First-principles data

LAK on r2SCAN geometries run on amorphous InGaZnO4 of low density (4.75 g/cm³), Ga atom (bonded to 4 O; 3.15 Å from the defect) at interstitial H (charge +1; as a hydroxyl; nearest metals Ga at 2.4 Å, Zn at 2.6 Å, Ga at 3.2 Å, In at 3.2 Å and Ga at 3.4 Å) (remark: such values missed their lab check; a learned potential made the glass; includes a lasting rearrangement of the glass) finished: ⁷¹Ga quadrupolar coupling constant C_Q = -8.1 MHz